r2SCAN+rVV10 gives CrZr3Te8 in R-3m a heat of formation of -0.85 eV per atom. r²SCAN gives Ga3PtCa2 in P63/mmc, no. 194 a heat of formation of -0.78 eV per atom. r2SCAN+U+rVV10 predicts that Co2CaTlBr8 in P-1, no. 2 has a heat of formation of -0.98 eV per atom. r²SCAN gives AlNi12Ti3 in P4/mmm, no. 123 a heat of formation of -0.46 eV per atom. r2SCAN+U predicts that RuCoBaO5 in P-1, no. 2 has a heat of formation of -1.75 eV per atom. r²SCAN gives Al2Ga4Sr in Immm, no. 71 a heat of formation of -0.27 eV per atom. r²SCAN gives AlCuPt3 in Cmcm, no. 63 a heat of formation of -0.63 eV per atom. r²SCAN gives Ta3CoN in P-1 a heat of formation of -0.67 eV per atom.